Computed values

Calculations on fluorine at the selenium position in ordered Hg0.25Cd0.75Se (space group P-43m) with r²SCAN+rVV10 with HSE06 band edges yield a donor level (+/0) above E_v of 1.06 eV and a donor ionization energy (+/0) of 0.01 eV.